Simulation summary

The reaction Mo(PhEt)(PhEt·H)* + H2 → MoH(PhEt)* + PhEt·H2 on methylated amorphous SiO2 (a model of SiOCH), with 2.8 Si-CH3 and 1.4 OH per nm², carrying the product of O-H* + Mo(PhEt)2 → O-Mo(PhEt)(PhEt·H)* (1.45 nm² surface unit cell) was studied in optB88-vdW//r2SCAN+rVV10 (remark: not checked against measurements; one patch of a glass that a learned potential made; the precursor's own reaction is doubtful; the slab may have a lower form), where its reaction energy (from the separated reactants to the adsorbed products) equals 0.60 eV, its reaction energy (from the separated reactants to the separated products) equals 1.22 eV and its desorption energy of the gaseous product equals 0.63 eV. The reaction AlH3(NMe3) → AlH3* + NMe3* (AlH3(NMe3) = trihydrido(trimethylamine)aluminium) on pristine (100) surface of TiN (lateral cell area 1.16 nm², under 10 Pa of gas) was studied in transition-state theory on r2SCAN+rVV10 (remark: this method missed its lab check on sticking probabilities; a lower path may exist; its electronic state is in doubt; the product can fall back, so it assumes a further step that takes 1 s; the saddle may be that of another motion), where its log10 of the net rate per site in s⁻¹, ignoring competing reactions (150 °C) equals 2.8, its log10 of the net rate per site in s⁻¹, ignoring competing reactions (250 °C) equals 2.2, its log10 of the net rate per site in s⁻¹, ignoring competing reactions (350 °C) equals 1.7 and its log10 of the net rate per site in s⁻¹, ignoring competing reactions (450 °C) equals 1.3. Tetrakis(dimethylamido)hafnium adsorbed on a full inhibitor layer of 1,2-ethanedithiol (bound by ethanedithiol + OH* → C2H5S2* + H2O; 3.3 per nm²) on a-HfO2 slab with 6.7 surface OH per nm² (lateral cell area 1.19 nm², under 10 Pa of gas) was studied in transition-state theory on HSE06-D3(BJ)//r2SCAN+rVV10 (remark: not checked against measurements; one patch of a glass that a learned potential made; with estimated vibrations), where its log10 of the equilibrium fractional coverage by the intact molecule, ignoring reactions (250 °C) equals -8.2. Within rev-vdW-DF2//r2SCAN+rVV10, the reaction [C3H5O]* + HfCl4 → Cl* + [C3H5O]HfCl3* at a full inhibitor layer of acetone (bound by acetone → C3H5O* + ½ H2; 4.4 per nm²) on bare Ru(0001) (1.57 nm² cell) (remark: not checked against measurements; from a constrained structure, not a true saddle; the top may be a constrained point on the way into the layer) is found to have a transition-state energy (relative to the separated reactants) of -0.14 eV. Within transition-state theory on HSE06-D3(BJ)//r2SCAN+rVV10, the reaction N-H* + Cu(hfac)2 → N-Cu(hfac)* + Hhfac (Cu(hfac)2 = bis(hexafluoroacetylacetonato)copper) on amorphous Si3N4 with 4.3 NH2 and 4.3 NH per 100 Å² of surface (lateral cell area 2.33 nm², under 10 Pa of gas) (remark: not checked against measurements; a lower, reacted state exists; its edge-sharing tetrahedra may be unusually reactive; one patch of a glass that a learned potential made; the slab has a lower form; with estimated vibrations) is found to have a Arrhenius activation energy of desorption of the gaseous product (250 °C) of 0.65 eV and a log10 of the rate constant of desorption of the gaseous product in s⁻¹ (250 °C) of 11.7. The reaction [C6H5N]H* + AlEt3 → [C6H5N]AlEt2* + C2H6 (AlEt3 = triethylaluminium) at a full inhibitor layer of aniline (bound by aniline → C6H6N* + ½ H2; 5.4 per nm²) on clean (111) surface of copper (1.48 nm² surface unit cell) was studied in rev-vdW-DF2//r2SCAN+rVV10 (remark: not checked against measurements; a lower path may exist; from a constrained structure, not a true saddle), where its transition-state energy (relative to the separated reactants) equals 4.88 eV and its activation barrier (from the adsorbed state) equals 5.37 eV. The initial uptake of bis(N,N'-diisopropylacetamidinato)cobalt with no inhibitor on bare Cu(111) versus methylated amorphous SiO2 (SiOCH model) with 2.8 Si-CH3 per nm² and 1.4 OH per nm² (precursor partial pressure 10 Pa) was studied in transition-state theory on rev-vdW-DF2//r2SCAN+rVV10 (no better than guessing on published processes) (remark: this method missed its lab check on sticking probabilities; first steps on ideal surfaces, not a film's selectivity; one patch of a glass that a learned potential made; the slab may have a lower form; this approach missed its lab check on selectivity; uptake on Cu(111) may be too high), where its log10 of the uptake rate on Cu(111) over that on SiOCH (150 °C) equals -0.1, its log10 of the uptake rate on Cu(111) over that on SiOCH (250 °C) equals -0.4 and its log10 of the uptake rate on Cu(111) over that on SiOCH (350 °C) equals -0.5. The reaction Si2Cl6 → Si(SiCl3)Cl2* + Cl* at a full inhibitor layer of butanethiol (bound by BuSH → C4H9S* + ½ H2; 6.1 per nm²) on clean (110) surface of tungsten (lateral cell area 1.48 nm², under 10 Pa of gas) was studied in transition-state theory on rev-vdW-DF2//r2SCAN+rVV10 (remark: not checked against measurements; from a constrained structure, not a true saddle; the inhibitors move aside, over an unknown barrier; with estimated vibrations), where its Arrhenius activation energy of the reaction from the adsorbed state (400 °C) equals 3.15 eV, its log10 of the rate constant of the reaction from the adsorbed state in s⁻¹ (400 °C) equals -11.1 and its log10 of the reaction probability per collision (400 °C) equals -26.8. Tetrakis(ethylmethylamido)hafnium adsorbed on Si(100)-(2×1) surface with one NH2 and one H per dimer and all NH2 groups aligned on one side of the row (lateral cell area 1.18 nm², under 10 Pa of gas) was studied in transition-state theory on HSE06-D3(BJ)//r2SCAN+rVV10 (remark: not checked against measurements; crowded by its periodic images), where its log10 of the equilibrium fractional coverage by the intact molecule, ignoring reactions (250 °C) equals -8.1. Within transition-state theory on r2SCAN+rVV10, the reaction SiMe2(NMe2)2 → SiMe2(NMe2)* + NMe2* (SiMe2(NMe2)2 = bis(dimethylamino)dimethylsilane) on pristine cubic TaN(100), distorted (lateral cell area 1.54 nm², under 10 Pa of gas) (remark: this method missed its lab check on sticking probabilities; a structure isn't fully relaxed; the ideal slab's distortion is peculiar to this cell; the product can fall back, so it assumes a further step that takes 1 s) is found to have a log10 of the net rate per site in s⁻¹, ignoring competing reactions (150 °C) of 1.2, a log10 of the net rate per site in s⁻¹, ignoring competing reactions (250 °C) of 1.2, a log10 of the net rate per site in s⁻¹, ignoring competing reactions (350 °C) of 1.2 and a log10 of the net rate per site in s⁻¹, ignoring competing reactions (450 °C) of 0.2. Within transition-state theory on r2SCAN+rVV10, the reaction C3H9OSi* + H2O → C3H10OSi + OH* at a full inhibitor layer of (dimethylamino)trimethylsilane (bound by SiMe3(NMe2) + H* → SiC3H9* + C2H7N; 2.8 per nm²) on native oxide of Co metal (wurtzite CoO(0001) model, 5.7 bridging OH groups per nm²) (lateral cell area 1.40 nm², under 10 Pa of gas) (remark: this method missed its lab check on layers' densities and losses) is found to have a Arrhenius activation energy of desorption of the gaseous product (250 °C) of 1.01 eV, a log10 of the prefactor of desorption of the gaseous product in s⁻¹ (250 °C) of 18.8 and a log10 of the rate constant of desorption of the gaseous product in s⁻¹ (250 °C) of 9.0.